Simulation summary

When gaseous Sn(allyl)Cl3⁺ (doublet, cation of: (allyl)trichlorotin) is calculated with ωB97X-D3(BJ), the Hirshfeld charge on the Sn atom is 0.65 e, the Hirshfeld charge on the allyl ligand is 0.54 e, the Hirshfeld charge on each Cl atom is -0.05 e, the Hirshfeld spin population on the Sn atom is 0.09, the Hirshfeld spin population on the allyl ligand is 0.82 and the Hirshfeld spin population on each Cl atom is 0.04.